Computed values

According to r2SCAN+D3(BJ), the (100) surface of K2MgGeS4 (space group C2) (3.5 Å film) has an IP of 5.8 eV.
According to LDA, MgRb2CsBr5(100) (space group Immm, orthorhombic) (film 10.5 angstroms in thickness) has an IP of 5.5 eV.
At the r2SCAN+D3(BJ) level, RuFrF6(11-20) (space group R-3m, rhombohedral) (film 4.1 angstroms in thickness) shows an IP of 8.0 eV.
At the LDA level, ZnBeSe2(010) (space group Pmc21, orthorhombic) (film 6.6 angstroms in thickness) shows an IP of 6.0 eV.